Q: What does PET-OMat-S (machine-learned potential) give for HfTiCo2Pd2In2 (space group #99) (1 + 1 superlattice)?
A: The VRH shear modulus G is 43.16 GPa, the Hill-averaged Young's modulus is 117.5 GPa, the frequency of the highest optical mode at Γ in the computed cell is 218.4 1/cm, the Poisson's ratio (Voigt–Reuss–Hill average) is 0.361, the polycrystalline longitudinal sound velocity is 4.406 km s⁻¹ and the isotropic aggregate VS is 2.055 km s⁻¹.

Q: What does SevenNet-0 (machine-learned potential) give for Ti2TaNbBi2 (space group #11) (2 + 2 superlattice)?
A: The VRH shear modulus G is 37.19 GPa, the Hill-averaged Young's modulus is 100.0 GPa, the Poisson's ratio (Voigt–Reuss–Hill average) is 0.345, the polycrystalline longitudinal sound velocity is 3.812 km s⁻¹, the isotropic aggregate VS is 1.854 km s⁻¹ and the Debye temperature ΘD from the average sound velocity is 227.9 K.

Q: What does EAM (force field) give for FeNiPd3Au (space group #47) (1 + 1 superlattice)?
A: The VRH shear modulus G is 48.92 GPa, the Hill-averaged Young's modulus is 134.2 GPa, the Poisson's ratio (Voigt–Reuss–Hill average) is 0.372, the polycrystalline longitudinal sound velocity is 4.402 km s⁻¹, the isotropic aggregate VS is 1.988 km s⁻¹ and the Debye temperature ΘD from the average sound velocity is 276.2 K.

Task: estimate the PET-OMAD-S (machine-learned potential) result for Mg4Ru2CuAg (space group #123) (1 + 1 superlattice).
Answer: VRH shear modulus G 52.95 GPa, Hill-averaged Young's modulus 135.7 GPa, elastic stiffness constant C11 168.1 GPa, elastic stiffness constant C12 54.11 GPa, elastic stiffness constant C13 86.97 GPa and elastic stiffness constant C33 137.3 GPa

Task: estimate the SevenNet-0 (machine-learned potential) result for LaYIr2Zn (space group Pmmm) (1 + 1 superlattice).
Answer: VRH shear modulus G 20.55 GPa, Hill-averaged Young's modulus 57.88 GPa, Poisson's ratio (Voigt–Reuss–Hill average) 0.409, polycrystalline longitudinal sound velocity 3.562 km s⁻¹, isotropic aggregate VS 1.401 km s⁻¹ and Debye temperature ΘD from the average sound velocity 170.0 K

Q: What does PET-OMat-S (machine-learned potential) give for BaCaCu2AsSb (space group #51) (1 + 1 superlattice)?
A: The VRH shear modulus G is 30.21 GPa, the Hill-averaged Young's modulus is 75.55 GPa, the frequency of the highest optical mode at Γ in the computed cell is 227.0 1/cm, the Poisson's ratio (Voigt–Reuss–Hill average) is 0.250, the polycrystalline longitudinal sound velocity is 4.058 km s⁻¹ and the isotropic aggregate VS is 2.342 km s⁻¹.

Q: What does PET-MAD-S 1.6 (machine-learned potential) give for ordered Nb2Se1.5S1.5 (space group #2) (2 + 2 superlattice)?
A: The VRH shear modulus G is 42.14 GPa, the Hill-averaged Young's modulus is 108.1 GPa, the Poisson's ratio (Voigt–Reuss–Hill average) is 0.283, the polycrystalline longitudinal sound velocity is 4.833 km s⁻¹, the isotropic aggregate VS is 2.660 km s⁻¹ and the Debye temperature ΘD from the average sound velocity is 327.1 K.

Task: estimate the SevenNet-0 (machine-learned potential) result for NiIn2 (space group #140).
Answer: VRH shear modulus G 17.12 GPa, Hill-averaged Young's modulus 47.97 GPa, elastic stiffness constant C11 122.6 GPa, elastic stiffness constant C12 72.32 GPa, elastic stiffness constant C13 70.25 GPa and elastic stiffness constant C33 81.31 GPa

Task: estimate the PET-OMat-S (machine-learned potential) result for IrCo4Ni (space group #5).
Answer: VRH shear modulus G 97.71 GPa, Hill-averaged Young's modulus 243.5 GPa, Poisson's ratio (Voigt–Reuss–Hill average) 0.246, polycrystalline longitudinal sound velocity 4.992 km s⁻¹, isotropic aggregate VS 2.897 km s⁻¹ and Debye temperature ΘD from the average sound velocity 423.2 K

Task: estimate the PET-MAD-S 1.6 (machine-learned potential) result for SrPt2GeSi (space group #129).
Answer: VRH shear modulus G 34.50 GPa, Hill-averaged Young's modulus 93.36 GPa, elastic stiffness constant C11 166.9 GPa, elastic stiffness constant C12 53.57 GPa, elastic stiffness constant C13 90.36 GPa and elastic stiffness constant C33 153.8 GPa

Q: What does SevenNet-0 (machine-learned potential) give for BaSrGaNbO6 (space group #216) (1 + 1 superlattice)?
A: The VRH shear modulus G is 75.01 GPa, the Hill-averaged Young's modulus is 192.4 GPa, the frequency of the highest optical mode at Γ in the computed cell is 758.3 1/cm, the Poisson's ratio (Voigt–Reuss–Hill average) is 0.283, the polycrystalline longitudinal sound velocity is 6.399 km s⁻¹ and the isotropic aggregate VS is 3.522 km s⁻¹.

Task: estimate the PET-OMat-S (machine-learned potential) result for Pt2Si (space group #139).
Answer: VRH shear modulus G 58.95 GPa, Hill-averaged Young's modulus 161.4 GPa, elastic stiffness constant C11 279.5 GPa, elastic stiffness constant C12 195.9 GPa, elastic stiffness constant C13 170.0 GPa and elastic stiffness constant C33 235.8 GPa